First-principles data

We ran r²SCAN on orthorhombic MgCd2Zn2S5 (Imm2) and found that its lowest optical-branch frequency at the BZ center (negative for an imaginary mode) is 43.22 cm-1.